Crystal; Space group; Functional; Static dielectric constant κ
Al2As2Cs2O7; Imm2; r²SCAN; 6.7
NaSbTe2; R-3m; r2SCAN+rVV10; 65.0